Relaxed structures from a DFT study of interstitial In near the interface of amorphous Al2O3 on amorphous InGaZn4O7

They can include metastable forms and reference structures, such as a clean host or a free molecule. Learned potentials proposed many of the starting structures, and made any amorphous part.

A periodic cell (Al52Ga11In12O155Zn44, net moment 1 μB), relaxed in r2SCAN:
274
Lattice="11 0 0 0 11 0 0 0 25.5228" pbc="T T T"
O 5.439 3.85 0.097
O 8.52 7.724 0.141
Al 10.655 4.619 0.246
Zn 2.199 7 0.363
Zn 5.09 8.608 0.369
Ga 6.567 0.473 0.451
Zn 10.45 7.783 0.5
In 7.493 5.809 0.605
O 7.019 9.73 0.557
O 3.215 8.875 0.746
O 2.984 5.629 1.394
O 6.006 7.195 1.441
O 10.792 1.375 1.485
O 3.833 1.828 1.569
In 8.638 2.151 1.726
Zn 10.936 10.457 1.811
O 6.603 1.339 2.047
O 7.606 4.127 2.009
O 10.89 4.442 1.999
O 0.889 7.579 2.083
In 7.766 8.44 2.094
In 5.566 3.214 2.232
Zn 4.455 6.487 2.394
Zn 1.361 5.671 2.584
O 8.837 6.664 2.556
Zn 2.442 8.825 2.617
Zn 0.509 2.76 2.842
O 9.604 9.435 2.841
O 1.657 10.598 2.881
Ga 3.035 0.907 2.953
O 4.78 4.844 3.336
Zn 10.479 7.678 3.539
In 8.924 4.849 3.602
O 3.817 7.876 3.635
O 6.971 9.609 3.598
O 2.172 2.365 3.756
O 4.339 10.952 3.805
Zn 6.225 0.629 3.86
Zn 9.402 1.726 4.121
O 5.527 2.5 4.345
O 1.942 5.447 4.447
Zn 5.332 8.88 4.433
O 10.323 3.433 4.509
Ga 8.663 9.996 4.507
In 3.377 3.783 4.729
Zn 5.736 5.668 4.838
O 0.91 8.402 4.84
Zn 1.019 10.382 4.845
O 10.213 0.182 4.998
O 9.943 6.278 5.059
Zn 2.588 7.281 5.087
O 7.57 4.956 5.262
O 7.659 0.401 5.364
O 6.354 7.339 5.519
Zn 4.169 0.417 5.701
O 8.936 8.625 5.7
In 0.376 4.803 5.766
Ga 8.138 6.841 5.892
O 2.299 0.123 6.133
O 4.645 4.611 6.112
In 6.443 3.17 6.197
O 5.078 9.71 6.169
Zn 9.274 0.968 6.597
O 1.818 3.49 6.648
In 10.754 7.959 6.598
O 3.249 7.696 6.843
Zn 6.553 10.788 6.935
O 5.304 1.421 6.969
Zn 1.495 1.564 7.055
Zn 5.286 8.095 7.207
O 8.175 2.366 7.267
O 0.588 6.151 7.434
Zn 2.727 9.555 7.429
O 8.735 6.915 7.714
O 0.779 9.287 7.747
O 10.732 1.381 7.819
Zn 4.69 5.104 7.988
O 6.277 4.041 8.194
Zn 2.316 6.803 8.268
Ga 1.991 3.803 8.509
O 5.608 6.757 8.527
O 6.784 9.681 8.478
Zn 4.235 1.16 8.571
Zn 9.771 2.894 8.655
Zn 7.319 5.647 8.831
Zn 0.124 10.72 8.799
O 2.555 2.083 8.907
Zn 7.016 2.399 8.888
Zn 10.264 5.745 8.935
O 3.822 10.277 8.894
O 3.121 5.096 9.124
In 8.367 8.524 9.145
O 0.415 4 9.422
O 8.803 4.503 9.363
O 9.507 10.145 9.791
O 5.677 1.419 9.93
O 2.46 7.665 9.939
O 8.597 2.077 10.146
Zn 5.725 10.259 10.11
O 10.459 7.151 10.258
O 7.538 7.102 10.424
Zn 5.528 7.296 10.383
O 1.197 10.963 10.39
In 2.874 9.607 10.705
Ga 8.572 0.403 10.889
In 2.175 1.719 11.015
Ga 8.438 3.725 11.144
Ga 1.094 7.267 11.074
Zn 3.468 5.147 11.195
O 6.609 3.921 11.348
O 4.801 8.864 11.251
Ga 5.412 2.49 11.396
Zn 0.427 4.418 11.381
O 7.15 10.455 11.431
Zn 10.786 9.992 11.512
O 3.72 3.224 11.558
Zn 8.995 6.97 11.724
O 3.558 0.341 11.794
O 9.63 4.978 11.856
O 4.945 6.159 11.938
O 1.71 5.776 12.082
O 1.205 8.799 12.08
O 0.73 2.683 12.176
O 9.77 0.436 12.274
O 9.407 8.65 12.68
Zn 6.475 5.334 12.765
O 8.47 2.7 12.913
Zn 4.747 7.858 12.973
Zn 7.75 9.59 13.036
O 5.652 1.66 13.141
Ga 10.193 2.024 13.158
Al 4.146 0.564 13.41
O 8.005 6.251 13.619
Zn 0.019 8.581 13.726
Zn 9.681 5.328 13.806
O 3.029 7.553 13.886
Zn 4.306 3.297 14.015
Al 2.026 6.094 14.02
Ga 7.116 2.458 14.119
O 6.337 8.332 14.106
Zn 1.582 2.729 14.15
O 3.196 1.687 14.272
O 6.183 4.104 14.331
O 2.73 4.456 14.257
O 0.25 6.685 14.278
O 4.235 10.013 14.313
O 10.55 3.78 14.399
O 0.208 1.311 14.463
O 7.212 10.644 14.616
O 1.244 9.664 14.828
Al 2.865 8.962 14.919
Al 7.573 7.336 14.969
Al 5.781 9.775 15.239
Al 0.378 0.032 15.562
O 7.8 1.907 15.765
O 9.017 7.875 15.858
Al 8.134 0.2 15.971
Al 5.902 4.793 16.047
O 4.37 5.717 16.017
O 1.879 6.051 16.038
O 9.726 10.457 15.964
O 4.583 3.261 16.145
Al 10.764 3.802 16.116
Al 0.24 6.724 16.099
Al 2.993 4.44 16.16
O 1.498 3.287 16.282
O 6.862 6.381 16.252
O 5.314 0.184 16.539
O 10.114 5.453 16.604
O 3.197 8.493 16.574
O 6.317 8.908 16.69
O 7.388 4.167 16.977
Al 9.737 8.998 16.969
O 0.918 0.544 17.078
Al 4.821 1.799 17.093
O 0.341 8.235 17.068
O 9.851 2.883 17.237
Al 3.481 6.522 17.381
Al 1.609 2.02 17.544
Al 7.957 2.554 17.513
Al 8.514 5.423 17.507
O 7.73 0.011 17.718
Al 6.415 7.489 17.793
Al 1.94 8.735 17.804
Al 6.063 10.261 17.947
O 3.279 1.562 17.957
O 3.091 4.74 17.951
O 6.16 2.334 18.194
O 4.999 6.621 18.428
O 7.77 6.637 18.585
O 2.402 7.259 18.593
O 9.498 9.459 18.678
O 1.079 2.953 18.949
O 2.202 10.086 18.871
O 8.779 1.912 19.082
Al 10.175 3.103 19.083
O 9.146 4.602 19.071
O 6.032 8.859 19.08
Al 8.935 0.154 19.227
O 5.071 0.14 19.31
Al 3.312 0.389 19.291
Al 2.506 4.207 19.506
Al 5.734 3.1 19.702
O 6.431 4.696 20.024
O 1.109 5.361 20
Al 5.179 5.943 20.044
O 3.937 3.079 20.115
Al 8.172 5.654 20.133
Al 10.009 8.528 20.074
O 0.734 8.46 20.201
O 10.687 0.284 20.301
Al 2.006 7.011 20.29
O 9.382 6.992 20.47
Al 5.061 8.65 20.541
Al 1.184 10.184 20.459
O 3.558 5.578 20.598
O 7.782 10.842 20.57
Al 6.117 0.338 20.793
O 2.46 0.413 20.871
O 10.468 3.086 20.934
O 3.336 8.343 20.93
O 5.929 2.053 21.132
O 5.859 7.157 21.163
Al 0.493 4.456 21.346
O 5.356 9.989 21.638
Al 10.719 1.492 21.661
O 9.508 9.204 21.652
Al 4.304 2.594 21.833
O 2.103 3.841 21.955
O 8.3 5.584 22
O 1.823 6.69 22.093
Al 9.028 7.324 22.18
Al 8.419 10.508 22.246
Al 3.267 5.356 22.445
O 0.937 10.095 22.5
O 9.245 1.153 22.568
Al 2.344 0.331 22.695
Al 2.986 8.074 22.699
O 3.971 1.164 22.814
O 4.68 4.077 22.769
O 1.037 1.671 22.923
O 10.729 4.938 22.876
Al 5.971 7.217 23.049
O 7.628 7.961 22.987
O 6.87 0.303 23.069
O 4.204 6.826 23.12
Al 8.918 4.611 23.293
O 10.413 7.538 23.306
O 7.53 3.377 23.389
O 3.331 9.774 23.409
Al 5.091 10.521 23.357
Al 10.61 9.32 23.455
Al 7.906 1.67 23.595
Al 0.805 6.399 23.605
Al 1.624 3.374 23.666
O 8.989 9.959 23.939
Al 5.999 4.21 23.959
O 2.261 5.144 24.02
O 5.762 8.841 24.092
O 6.494 5.873 24.175
O 1.907 7.899 24.187
Al 7.687 8.891 24.539
O 2.937 2.798 24.703
O 0.31 3.269 24.894
Al 2.16 9.542 24.943
O 5.012 0.371 25.03
O 2.202 0.329 25.057
O 9.039 4.79 25.068
Zn 0.598 1.41 25.252
O 8.002 1.492 25.338
O 0.301 9.527 25.318
Al 3.605 1.379 25.397
O 0.347 6.17 25.374
Zn 3.519 4.432 25.515

A periodic cell (Al52Ga11In12O155Zn44, charge +3), relaxed in r2SCAN:
274
Lattice="11 0 0 0 11 0 0 0 25.5228" pbc="T T T"
O 5.554 4.012 0.109
O 8.38 7.634 0.106
Zn 10.305 7.818 0.2
Al 10.671 4.637 0.311
Ga 6.6 0.482 0.405
Zn 5.099 8.615 0.387
In 7.288 5.743 0.495
Zn 2.159 7.092 0.494
O 7.005 9.731 0.57
O 3.251 8.923 0.772
In 8.608 2.531 1.214
O 2.972 5.62 1.409
O 5.993 7.167 1.467
O 10.429 1.527 1.6
O 3.881 1.843 1.603
Zn 10.922 10.508 1.709
O 6.784 1.48 1.945
O 7.664 4.206 2.04
O 10.808 4.45 2.077
In 7.773 8.411 2.102
O 1.132 7.625 2.189
In 5.517 3.175 2.256
Zn 4.426 6.477 2.439
Zn 1.349 5.684 2.614
O 9.075 6.851 2.665
Zn 2.66 9.003 2.688
O 9.585 9.582 2.761
O 1.577 10.685 2.84
Ga 2.999 0.983 2.995
Zn 0.307 2.712 3.025
O 4.785 4.807 3.313
Zn 10.608 7.912 3.392
Zn 6.057 0.447 3.578
In 8.946 5.039 3.633
O 6.961 9.555 3.598
O 2.053 2.398 3.74
O 3.881 7.843 3.725
O 4.204 10.761 3.66
O 5.025 2.323 4.263
Ga 8.707 10.265 4.347
O 7.692 0.837 4.55
O 1.867 5.448 4.503
O 10.23 3.473 4.558
Zn 5.526 8.579 4.56
In 3.308 3.783 4.685
Zn 5.958 5.297 4.795
Zn 0.932 10.44 4.784
Zn 8.703 2.353 4.865
O 7.503 3.979 4.904
O 0.835 8.415 4.891
O 10.222 0.295 5.037
O 6.669 6.993 5.065
Zn 2.56 7.312 5.085
O 9.702 6.204 5.328
Zn 4.195 0.084 5.616
O 8.934 8.956 5.71
In 0.331 4.835 5.854
Ga 8.19 7.269 5.947
O 2.288 0.101 6.058
In 6.107 2.842 6.134
O 4.642 4.529 6.077
O 5.454 9.639 6.164
O 1.789 3.515 6.707
In 10.711 8.028 6.653
Zn 9.574 0.741 6.754
O 3.195 7.814 6.843
O 5.05 1.255 6.944
Zn 1.63 1.56 7.071
O 7.85 1.449 7.19
Zn 6.619 10.893 7.159
O 0.599 6.228 7.449
Zn 2.443 9.57 7.384
O 8.755 7.196 7.747
Zn 5.066 8.56 7.777
O 0.555 9.496 7.752
O 10.861 1.496 7.939
Zn 4.898 5.136 7.9
O 6.519 4.004 7.957
Zn 2.412 6.737 8.226
O 5.697 6.808 8.471
Ga 2.165 3.756 8.569
Zn 4.241 1.007 8.689
Zn 7.463 5.692 8.745
O 6.655 9.689 8.71
O 3.789 10.062 8.716
Zn 7.24 2.433 8.819
O 2.596 2.013 8.965
Zn 10.161 2.929 8.991
O 3.305 5.098 9.031
Zn 10.392 5.805 9.019
Zn 0.179 10.851 9.018
O 8.95 4.5 9.257
In 8.353 8.634 9.301
O 0.632 4.142 9.52
O 5.811 1.507 9.833
O 2.428 7.614 9.899
O 9.516 10.245 9.872
O 8.725 2.136 10.162
O 10.467 7.225 10.301
O 7.611 7.046 10.416
Zn 5.628 7.192 10.398
Zn 5.736 10.373 10.412
O 1.323 10.982 10.543
In 2.932 9.522 10.648
Ga 8.625 0.492 10.995
Zn 3.508 5.221 11.14
Ga 1.106 7.281 11.108
Ga 8.494 3.773 11.165
O 4.845 8.76 11.21
In 2.314 1.707 11.274
Ga 5.492 2.577 11.289
O 6.676 4.012 11.261
O 3.803 3.302 11.438
O 3.977 0.252 11.458
Zn 0.516 4.448 11.514
O 7.212 10.57 11.584
Zn 10.87 10.039 11.669
Zn 9.015 6.986 11.775
O 9.68 5.01 11.859
O 4.991 6.139 11.972
O 0.649 2.672 12.149
O 1.787 5.814 12.095
O 1.282 8.797 12.113
O 9.805 0.444 12.383
O 9.458 8.659 12.722
Zn 6.503 5.303 12.805
O 8.435 2.683 12.874
Zn 4.809 7.851 12.985
O 5.638 1.75 13.088
Zn 7.86 9.659 13.142
Al 4.267 0.506 13.182
Ga 10.173 2.076 13.231
O 2.956 1.595 13.465
O 8.018 6.273 13.617
Zn 9.704 5.375 13.844
Zn 0.052 8.53 13.791
Zn 4.25 3.234 13.883
O 3.099 7.559 13.91
Ga 7.116 2.433 14.132
Al 2.108 6.089 14.056
O 6.381 8.407 14.091
Zn 1.552 2.697 14.207
O 2.685 4.395 14.23
O 4.262 10.08 14.247
O 0.324 6.639 14.317
O 10.451 3.767 14.426
O 6.195 4.075 14.372
O 0.164 1.349 14.559
O 7.184 10.748 14.622
O 1.251 9.694 14.804
Al 2.89 9.018 14.884
Al 7.611 7.404 14.954
Al 5.785 9.813 15.259
Al 0.352 0.013 15.59
O 7.821 1.937 15.773
O 9.093 7.82 15.829
O 4.199 2.85 15.857
Al 8.136 0.22 15.997
Al 6.077 4.91 15.993
O 9.698 10.419 15.955
Al 10.72 3.738 16.14
Al 3.008 4.253 16.138
O 4.414 5.449 16.065
O 1.996 6.033 16.062
Al 0.341 6.68 16.147
O 6.772 6.508 16.174
O 1.439 3.22 16.287
O 3.261 8.591 16.523
O 5.272 0.13 16.563
O 10.216 5.421 16.671
O 6.475 8.967 16.684
O 7.476 4.243 16.957
Al 9.766 8.957 16.962
O 0.878 0.496 17.123
Al 4.729 1.734 17.066
O 0.393 8.222 17.061
O 9.81 2.868 17.303
Al 3.482 6.322 17.401
Al 7.918 2.563 17.522
Al 1.562 1.977 17.596
Al 8.658 5.394 17.605
O 7.714 0.106 17.74
Al 6.407 7.493 17.76
Al 2.026 8.703 17.763
O 3.232 1.532 18.004
O 3.075 4.593 17.954
Al 6.077 10.269 17.963
O 6.065 2.444 18.081
O 5.016 6.54 18.383
O 7.777 6.623 18.543
O 2.442 7.207 18.564
O 9.468 9.453 18.654
O 2.256 10.029 18.87
O 1.032 2.925 18.99
O 5.917 8.832 19.03
Al 10.139 3.08 19.149
Al 8.912 0.17 19.228
O 8.695 1.945 19.156
O 9.175 4.615 19.161
O 5.107 0.181 19.319
Al 3.337 0.351 19.296
Al 2.464 4.154 19.531
Al 5.707 3.09 19.674
O 6.424 4.685 20.04
O 1.087 5.344 20.023
Al 5.154 5.919 20.022
O 3.921 3.073 20.129
Al 9.986 8.528 20.051
Al 8.125 5.663 20.157
O 0.709 8.432 20.163
O 10.676 0.275 20.264
Al 1.988 6.996 20.277
Al 1.178 10.159 20.387
O 9.304 7.027 20.476
Al 4.98 8.639 20.512
O 7.753 10.749 20.547
O 3.529 5.581 20.596
Al 6.112 0.316 20.843
O 2.424 0.416 20.832
O 3.265 8.343 20.948
O 10.45 3.072 21.001
O 5.936 2.057 21.123
O 5.815 7.156 21.125
Al 0.474 4.454 21.386
O 5.26 9.965 21.625
Al 10.72 1.453 21.663
O 9.562 9.199 21.673
Al 4.298 2.589 21.82
O 2.083 3.837 21.98
O 8.322 5.591 22.036
O 1.775 6.694 22.117
Al 9.005 7.318 22.194
Al 8.373 10.431 22.222
Al 3.234 5.369 22.441
O 9.207 1.089 22.495
O 0.927 10.096 22.467
Al 2.322 0.33 22.619
Al 2.923 8.091 22.723
O 3.945 1.153 22.788
O 4.644 4.079 22.758
O 6.804 0.28 22.949
O 10.724 4.92 22.948
O 7.582 8.037 22.906
O 1.032 1.65 22.965
Al 5.923 7.263 22.983
O 4.165 6.853 23.114
O 7.505 3.395 23.321
Al 8.931 4.578 23.301
Al 10.565 9.345 23.346
Al 5.029 10.53 23.344
Al 7.824 1.673 23.393
O 10.374 7.538 23.382
O 3.257 9.825 23.463
Al 1.648 3.349 23.697
Al 0.819 6.392 23.655
Al 5.984 4.239 23.877
O 8.951 9.934 23.942
O 2.245 5.141 24.043
O 6.49 5.901 24.053
O 5.728 8.857 24.092
O 1.877 7.913 24.249
Al 7.62 8.886 24.518
O 3.007 2.806 24.716
O 5.016 0.406 25.022
O 0.376 3.272 25.004
Al 2.133 9.573 25.004
O 7.966 1.453 25.125
O 9.006 4.608 25.145
O 2.143 0.351 25.32
Zn 0.58 1.447 25.41
O 0.306 6.195 25.435
O 0.254 9.56 25.363
Al 3.594 1.372 25.45
Zn 3.53 4.481 25.506

A periodic cell (Al52Ga11In12O155Zn44, charge +1), relaxed in r2SCAN:
274
Lattice="11 0 0 0 11 0 0 0 25.5228" pbc="T T T"
O 5.418 3.85 0.046
O 8.476 7.692 0.148
Al 10.636 4.635 0.286
Ga 6.593 0.491 0.413
Zn 5.11 8.659 0.383
In 7.372 5.803 0.494
Zn 2.188 7.076 0.45
Zn 10.42 7.773 0.455
O 7.026 9.743 0.565
O 3.246 8.939 0.757
O 2.985 5.639 1.396
O 5.995 7.22 1.448
O 10.731 1.39 1.517
O 3.779 1.819 1.551
In 8.647 2.281 1.652
Zn 10.947 10.465 1.712
O 6.599 1.372 2.009
O 7.501 4.32 1.986
O 10.85 4.475 2.055
O 1.026 7.633 2.109
In 7.779 8.426 2.103
In 5.501 3.185 2.177
Zn 4.47 6.468 2.41
Zn 1.358 5.682 2.59
O 9.066 6.832 2.66
Zn 2.654 8.968 2.673
O 9.584 9.562 2.798
O 1.6 10.614 2.862
Ga 2.973 0.962 2.97
Zn 0.297 2.671 2.998
O 4.748 4.792 3.288
In 8.976 4.95 3.519
Zn 10.576 7.861 3.45
O 6.961 9.531 3.626
Zn 6.01 0.442 3.652
O 3.87 7.823 3.704
O 4.165 10.75 3.688
O 2.048 2.354 3.787
O 5.048 2.328 4.247
Zn 8.659 2.301 4.303
Ga 8.676 10.22 4.393
O 1.899 5.458 4.488
O 10.292 3.478 4.578
Zn 5.511 8.554 4.554
In 3.34 3.756 4.662
Zn 6.001 5.23 4.715
O 7.61 0.76 4.785
Zn 0.907 10.425 4.76
O 7.532 3.944 4.889
O 0.855 8.396 4.886
O 10.191 0.271 5.023
O 6.604 6.959 5.129
Zn 2.586 7.282 5.091
O 9.723 6.236 5.27
Zn 4.128 0.09 5.614
O 8.912 8.909 5.75
In 0.336 4.823 5.805
Ga 8.185 7.199 5.91
O 2.224 0.052 6.107
In 6.188 2.807 6.125
O 4.681 4.502 6.056
O 5.39 9.629 6.152
Zn 9.403 0.976 6.582
In 10.709 7.98 6.616
O 1.806 3.514 6.69
O 5.008 1.266 6.912
O 3.191 7.792 6.864
Zn 1.545 1.591 6.961
Zn 6.596 10.882 7.082
O 7.743 1.468 7.32
Zn 2.431 9.547 7.427
O 0.595 6.178 7.452
O 8.722 7.098 7.739
Zn 5.052 8.516 7.729
O 10.78 1.512 7.843
Zn 4.854 5.129 7.859
O 0.572 9.312 7.86
O 6.461 3.989 8.021
Zn 2.382 6.739 8.253
Ga 2.128 3.767 8.528
O 5.65 6.794 8.49
Zn 4.203 0.999 8.623
Zn 7.413 5.659 8.737
O 6.646 9.656 8.652
O 3.785 10.068 8.76
O 2.574 2.02 8.922
Zn 7.104 2.411 8.908
Zn 10.069 2.914 8.929
Zn 0.067 10.837 8.852
O 3.278 5.076 9.048
Zn 10.361 5.78 8.991
In 8.332 8.589 9.225
O 8.918 4.49 9.283
O 0.597 4.066 9.523
O 9.472 10.208 9.839
O 5.692 1.419 9.914
O 2.489 7.593 9.942
O 8.672 2.118 10.166
O 10.489 7.169 10.31
Zn 5.779 10.336 10.34
O 7.586 7.055 10.421
Zn 5.588 7.234 10.39
O 1.239 10.957 10.384
In 2.899 9.553 10.672
Ga 8.614 0.468 10.983
In 2.213 1.708 11.054
Ga 1.129 7.259 11.106
Ga 8.462 3.753 11.163
Zn 3.504 5.17 11.155
O 4.84 8.834 11.232
O 6.633 3.949 11.29
Ga 5.426 2.519 11.369
O 3.732 3.24 11.495
Zn 0.497 4.43 11.493
Zn 10.824 9.993 11.529
O 7.201 10.558 11.587
O 3.666 0.308 11.701
Zn 9.02 6.98 11.751
O 9.665 4.977 11.854
O 4.972 6.158 11.951
O 1.772 5.789 12.11
O 1.264 8.81 12.074
O 0.757 2.668 12.197
O 9.864 0.467 12.304
O 9.462 8.674 12.675
Zn 6.493 5.327 12.779
O 8.469 2.684 12.895
Zn 4.78 7.864 12.987
O 5.669 1.687 13.11
Zn 7.829 9.596 13.124
Ga 10.21 2.063 13.212
Al 4.199 0.545 13.35
O 8.026 6.273 13.604
Zn 0.066 8.587 13.74
Zn 9.702 5.363 13.827
O 3.062 7.566 13.897
Zn 4.323 3.279 14.037
O 3.193 1.667 14.141
Ga 7.129 2.45 14.126
Al 2.072 6.099 14.056
O 6.373 8.355 14.103
Zn 1.603 2.719 14.184
O 6.202 4.103 14.33
O 2.744 4.442 14.264
O 0.278 6.689 14.273
O 4.268 10.02 14.291
O 10.531 3.785 14.394
O 0.204 1.345 14.528
O 7.223 10.68 14.634
O 1.27 9.693 14.817
Al 2.89 8.984 14.922
Al 7.586 7.343 14.979
Al 5.799 9.796 15.255
Al 0.384 0.032 15.585
O 7.818 1.924 15.769
O 9.047 7.864 15.846
Al 8.152 0.217 15.994
Al 5.919 4.801 16.049
O 4.373 5.697 16.018
O 1.896 6.054 16.033
O 9.731 10.448 15.962
O 4.576 3.231 16.124
Al 10.766 3.789 16.118
Al 0.254 6.728 16.105
Al 3.004 4.423 16.172
O 6.848 6.393 16.235
O 1.503 3.275 16.282
O 5.317 0.183 16.545
O 10.131 5.449 16.596
O 3.216 8.516 16.572
O 6.367 8.922 16.688
O 7.402 4.181 16.976
Al 9.745 8.992 16.976
O 0.92 0.534 17.104
Al 4.826 1.795 17.115
O 0.36 8.246 17.059
O 9.851 2.885 17.246
Al 3.49 6.508 17.39
Al 7.957 2.563 17.53
Al 8.541 5.419 17.522
Al 1.608 2.015 17.564
O 7.737 0.039 17.729
Al 6.42 7.494 17.791
Al 1.96 8.747 17.809
O 3.28 1.561 17.962
O 3.091 4.733 17.953
Al 6.076 10.27 17.959
O 6.162 2.357 18.196
O 5.011 6.608 18.417
O 7.782 6.644 18.571
O 2.411 7.263 18.587
O 9.496 9.463 18.677
O 2.226 10.091 18.882
O 1.076 2.962 18.954
O 8.777 1.926 19.098
Al 10.177 3.11 19.095
O 9.156 4.613 19.076
O 6.009 8.858 19.067
Al 8.947 0.166 19.24
O 5.088 0.159 19.313
Al 3.326 0.398 19.309
Al 2.504 4.217 19.518
Al 5.736 3.108 19.715
O 6.437 4.705 20.03
O 1.102 5.377 19.995
Al 5.179 5.948 20.042
O 3.934 3.082 20.104
Al 8.174 5.666 20.139
Al 10.011 8.542 20.081
O 0.735 8.47 20.189
O 10.691 0.29 20.296
Al 2.002 7.023 20.29
O 9.372 7.012 20.472
Al 5.043 8.661 20.534
Al 1.196 10.19 20.465
O 3.552 5.59 20.586
O 7.785 10.83 20.57
Al 6.126 0.343 20.814
O 2.465 0.427 20.883
O 10.461 3.101 20.938
O 3.322 8.353 20.93
O 5.916 2.058 21.142
O 5.857 7.171 21.147
Al 0.49 4.473 21.344
O 5.342 9.993 21.635
Al 10.717 1.503 21.657
O 9.528 9.21 21.671
Al 4.271 2.591 21.823
O 2.102 3.851 21.936
O 8.324 5.585 22.002
O 1.81 6.707 22.096
Al 9.037 7.321 22.192
Al 8.418 10.503 22.25
Al 3.258 5.366 22.435
O 0.939 10.1 22.505
O 9.24 1.148 22.551
Al 2.325 0.35 22.717
O 4.657 4.08 22.736
Al 2.975 8.082 22.704
O 3.96 1.173 22.832
O 1.026 1.697 22.91
O 10.745 4.931 22.89
O 6.863 0.307 23.048
Al 5.958 7.239 23.022
O 7.628 7.962 22.983
O 4.197 6.837 23.099
Al 8.936 4.603 23.293
O 10.414 7.537 23.334
O 7.528 3.387 23.358
Al 10.602 9.328 23.444
O 3.328 9.777 23.414
Al 5.079 10.524 23.355
Al 7.9 1.682 23.559
Al 0.824 6.402 23.634
Al 1.597 3.39 23.657
Al 5.978 4.194 23.905
O 8.982 9.957 23.949
O 2.253 5.15 24.006
O 6.457 5.864 24.106
O 5.765 8.849 24.09
O 1.922 7.896 24.217
Al 7.675 8.891 24.541
O 2.912 2.809 24.697
O 0.307 3.298 24.923
Al 2.164 9.55 24.946
O 2.178 0.343 25.02
O 5.013 0.375 25.028
O 9.028 4.795 25.069
Zn 0.633 1.474 25.341
O 8.003 1.521 25.3
O 0.295 9.513 25.331
Al 3.597 1.385 25.367
O 0.351 6.175 25.409
Zn 3.489 4.46 25.493
